Calculated properties

Sc2Fe2CSn2 (space group #12)
functional: HSE06 hybrid DFT
density of electronic states g(E) within roughly 0.2 eV on either side of the Fermi level: 0.254 states/eV per atom
spin polarisation of the electronic states near the Fermi level: -14.02 %
highest spin magnetic moment among all atomic sites: 2.956 μ_B

BiTeSe4 (space group #10), 2D slab, 4 layers thick
functional: HSE06+D3(BJ)
density of electronic states g(E) within roughly 0.2 eV on either side of the Fermi level: 0.452 states/eV per atom

ordered Ta0.8Nb0.2C, film, in (001) orientation,, thickness ≈ 9 Å, Ti substituted for the outermost Ta
functional: BEEF-vdW
density of electronic states g(E) within roughly 0.2 eV on either side of the Fermi level: 0.207 states/eV per atom

Pd2NiAu (space group #166)
functional: AM05
density of electronic states g(E) within roughly 0.2 eV on either side of the Fermi level: 1.334 states/eV per atom
average Fermi velocity: 2.548 10⁵ m/s
spin polarisation of the electronic states near the Fermi level: -71.56 %
highest spin magnetic moment among all atomic sites: 0.874 μ_B

LiYbCu2P2 (space group #164)
functional: HSE06 hybrid DFT
density of electronic states g(E) within roughly 0.2 eV on either side of the Fermi level: 0.347 states/eV per atom

SnTiNb2S8 (space group #5), 2D slab, layer count 1
functional: BEEF-vdW
density of electronic states g(E) within roughly 0.2 eV on either side of the Fermi level: 0.387 states/eV per atom

CaMgIn (space group #62), (001) facet, film 4.4 angstroms in thickness
functional: r²SCAN+SOC
density of electronic states g(E) within roughly 0.2 eV on either side of the Fermi level: 1.080 states/eV per atom

TiNbSb (space group #129), (001) facet, film 17.6 angstroms in thickness
functional: r2SCAN meta-GGA
density of electronic states g(E) within roughly 0.2 eV on either side of the Fermi level: 0.752 states/eV per atom

ScAgGa (space group Immm)
functional: DFT (PBEsol)
density of electronic states g(E) within roughly 0.2 eV on either side of the Fermi level: 0.682 states/eV per atom
arithmetic mean of the Voigt and Reuss shear moduli: 47.13 GPa
E_Hill: 121.1 GPa
Voigt-Reuss-Hill Poisson ratio ν_VRH: 0.285
polycrystalline longitudinal sound velocity: 4.770 km/s
isotropic aggregate VS: 2.615 km/s

SrMgZn2Si2 (space group #164)
functional: r2SCAN meta-GGA
density of electronic states g(E) within roughly 0.2 eV on either side of the Fermi level: 0.123 states/eV per atom

Y4AgAl3, (110) film, about 10 Å thick, with Ga for the outermost Al
functional: r2SCAN meta-GGA
density of electronic states g(E) within roughly 0.2 eV on either side of the Fermi level: 0.670 states/eV per atom

BaSrCuGe, film, in (11-20) orientation,, approximately 9 Å thick, indexed in the ordered unit cell, with La on the outermost Ba sites
functional: SOGGA
density of electronic states g(E) within roughly 0.2 eV on either side of the Fermi level: 0.892 states/eV per atom
spin polarisation of the electronic states near the Fermi level: 3.06 %
highest spin magnetic moment among all atomic sites: 0.042 μ_B

CaPtAs (space group #187), (11-20) facet, film 6.3 angstroms in thickness
functional: DFT (PBEsol)
density of electronic states g(E) within roughly 0.2 eV on either side of the Fermi level: 0.781 states/eV per atom

TaPt3Ni (space group #15)
functional: HSE12s
density of electronic states g(E) within roughly 0.2 eV on either side of the Fermi level: 0.544 states/eV per atom

MgTaRu2 (space group Fm-3m), (110) surface, 8.8 Å film
functional: r²SCAN+rVV10
density of electronic states g(E) within roughly 0.2 eV on either side of the Fermi level: 0.722 states/eV per atom

Mg4Pt2GaSi (space group P-6m2), (11-20) surface, 4.3 Å film
functional: r²SCAN+SOC
remark: doubtful
density of electronic states g(E) within roughly 0.2 eV on either side of the Fermi level: 0.625 states/eV per atom

CrCo3 (space group Pm-3m)
functional: DFT (PBEsol)
remark: doubtful
density of electronic states g(E) within roughly 0.2 eV on either side of the Fermi level: 1.191 states/eV per atom
average Fermi velocity: 2.458 10⁵ m/s
spin polarisation of the electronic states near the Fermi level: -35.14 %
highest spin magnetic moment among all atomic sites: 1.250 μ_B

TiV2Cr (space group P4/mmm), (110) surface, 4.1 Å film
functional: DFT (PBEsol)
density of electronic states g(E) within roughly 0.2 eV on either side of the Fermi level: 1.553 states/eV per atom

NbNi2Sn, film, in (110) orientation,, thickness ≈ 11 Å, Al substituted for the outermost Sn
functional: DFT (PBEsol)
density of electronic states g(E) within roughly 0.2 eV on either side of the Fermi level: 0.697 states/eV per atom

RhNi4 (space group I4/mmm), (110) surface, 3.6 Å film
functional: HSE06 hybrid DFT
remark: doubtful: the run may have ended in a false, metastable or unconverged electronic or spin state
density of electronic states g(E) within roughly 0.2 eV on either side of the Fermi level: 0.323 states/eV per atom
spin polarisation of the electronic states near the Fermi level: -16.08 %
highest spin magnetic moment among all atomic sites: 1.327 μ_B

V2Te3 (space group #12), 2D slab, layer count 1
functional: rVV10
density of electronic states g(E) within roughly 0.2 eV on either side of the Fermi level: 0.630 states/eV per atom

ScZn2Ga2 (space group #139)
functional: HISS
density of electronic states g(E) within roughly 0.2 eV on either side of the Fermi level: 0.168 states/eV per atom

rutile VO2 (space group #136), (001) facet, film 7.0 angstroms in thickness
functional: r2SCAN meta-GGA
remark: doubtful
density of electronic states g(E) within roughly 0.2 eV on either side of the Fermi level: 0.262 states/eV per atom
spin polarisation of the electronic states near the Fermi level: 99.56 %
highest spin magnetic moment among all atomic sites: 1.071 μ_B

MgPdAuZn (space group F-43m), (110) surface, 6.6 Å film
functional: HSE06 hybrid DFT
density of electronic states g(E) within roughly 0.2 eV on either side of the Fermi level: 0.326 states/eV per atom